Crystal & System & Method & Remark & Solution energy per Ba from rock-salt (B1) BaO, precipitating monoclinic HfO$_2$ [eV per Ba] & Absolute change on doping in the vacuum-level difference between the two faces [eV] \\
\hline
unsupported (101) nanosheet comprising 6 cationic layers of t-Hf$_{0.5}$Zr$_{0.5}$O$_2$ (P42/nmc) & Miller indices referred to a 3.6 × 3.6 × 5.2 Å cell, Hf and Zr alternating plane by plane, unpassivated, 1 Ba on Hf sites and 1 O vacancy per 45 Å² surface cell, dopants in the central layers & r2SCAN on r2SCAN+rVV10 geometries & not checked against measurements; includes the doped film's leaving its phase & 0.052 & 0.37 \\